Calculations on a Si dangling bond (backed by two Si and one O) (charge +1; 1.0 Å into the Si from the interface; nearest its centre are Si at 0.0 Å, O at 1.6 Å and Si at 2.3 Å) in a stack of (001)Si/SiO$_{2}$ structure (model no. 3) with PBEsol on HSE06 geometries (remark: atoms' shifts narrowly missed their lab check; one small model of the interface) yield an initial-state Si 2p binding energy shift due to the defect, for a single atom 3.9 Å from the defect centre of 0.38 eV, an initial-state O 1s binding energy shift due to the defect, for a single atom 4.0 Å from the defect centre of 0.31 eV and an initial-state Si 2p binding energy shift due to the defect, for a single atom 4.1 Å from the defect centre of 0.29 eV.